Simulation summary

- LiS2Sm (space group Fd-3m, #227): v2-sregTM largest spin moment on one atom 5.007 μB
- LiY2RuO6 (space group P21/c): optB88-vdW largest spin moment on one atom 1.812 μB